Calculated properties

crystal, space group, case, functional, result, observed
C54 TiSi2(100) surface, "Fddd, No. 70", film 7.1 angstroms in thickness, GGA-PBE, E_vac − EF 3.9 eV, TiSi2 (Fddd): work function = 3.95 eV
CdI2-type HfSe2, -, "2D sheet, 3-layer slab", r2SCAN+rVV10, valence band maximum below the vacuum level 5.9 eV, -